compound, case, theory, remark, result
step Mo(CH2CHCH2)* + O* ⟶ CH2CH(CH2)O* + Mo* on the Mo(321) slab, -, harmonic transition-state theory on optB88-vdW//rev-vdW-DF2, "the same calculation in rev-vdW-DF2 missed its lab check on barriers; the saddle is only one stage's, and another may be higher; DFT didn't follow the whole path", "lg(k_f/s⁻¹) at 200 °C, site-normalised, unit coverages -14.4; lg(k_f/s⁻¹) at 300 °C, site-normalised, unit coverages -9.6; lg(k_f/s⁻¹) at 400 °C, site-normalised, unit coverages -6.2; base-10 logarithm of the per-site reverse rate constant in s⁻¹ at 300 °C and unit coverages 5.1"
reaction Ru(Me-amd)2(CO)2* + H* → Ru(Me-amd)(CO)2* + HMe-amd* on Ru(10-11), "HMe-amd: N,N'-dimethylacetamidine, Me-amd: N,N'-dimethylacetamidinate", harmonic transition-state theory on optB88-vdW//rev-vdW-DF2, "the same calculation in rev-vdW-DF2 missed its lab check on barriers; the saddle is only one stage's, and another may be higher; DFT didn't follow the whole path", "lg(k_f/s⁻¹) at 200 °C, site-normalised, unit coverages -4.2; lg(k_f/s⁻¹) at 300 °C, site-normalised, unit coverages -1.0; lg(k_f/s⁻¹) at 400 °C, site-normalised, unit coverages 1.2; base-10 logarithm of the per-site reverse rate constant in s⁻¹ at 300 °C and unit coverages -6.2"
reaction CH2CO* + O* → CHCO* + OH* on the Ir(111) surface, -, harmonic transition-state theory on rev-vdW-DF2, this method missed its lab check on barriers, "lg(k_f/s⁻¹) at 200 °C, site-normalised, unit coverages 2.2; lg(k_f/s⁻¹) at 300 °C, site-normalised, unit coverages 4.2; lg(k_f/s⁻¹) at 400 °C, site-normalised, unit coverages 5.7; base-10 logarithm of the per-site reverse rate constant in s⁻¹ at 300 °C and unit coverages 3.5"
CO2(a) → CO(a) + O(a) on the Rh(111) surface with a preadsorbed oxygen density of 9.9 atoms/nm², 1.01 nm² cell, harmonic transition-state theory on rev-vdW-DF2, "this method missed its lab check on clean surfaces' barriers; the layer rearranges into a higher form than its reference, and a lower one may exist; the search may have missed a lower arrangement of the layer", "log10 of the rate constant of the forward reaction in s⁻¹ at 200 °C -13.1; log10 of the rate constant of the forward reaction in s⁻¹ at 300 °C -9.0; log10 of the rate constant of the forward reaction in s⁻¹ at 400 °C -6.0; base-10 logarithm of the per-site reverse rate constant in s⁻¹ at 300 °C and unit coverages 5.1; log₁₀ of the reaction probability per gas-surface collision at 300 °C, without blocking by the layer -21.2"